Simulation summary

MoRe3 [P-6m2]
functional: DFT (LDA)
DOS near E_F (about ±0.4 eV): 1.013 states/eV per atom